Computed values

1. Sr$_{2}$CaMg$_{2}$ [P2$_{1}$/m]: r2SCAN magnetization M 0.0 Bohr magnetons per atom
2. Al(001)/Mg-terminated aluminium diboride-structured MgB$_{2}$(0001) interface: r²SCAN+rVV10 equilibrium wetting angle θ$_{eq}$ 47 °
3. ScNi$_{4}$Ir [F-43m]: r2SCAN spin-wave stiffness constant D 729 meV Å², exchange stiffness parameter 9.2 pJ/m
4. SrZn [P6$_{3}$/mmc]: r²SCAN+rVV10 V$_{zz}$ at the Sr nucleus 0.40 ×10²¹ V/m², (V$_{xx}$ − V$_{yy}$)/V$_{zz}$ at the Sr site 0.00, unsigned quadrupole coupling constant (QCC) of Sr 2.93 MHz, highest Sr NQR frequency 0.489 MHz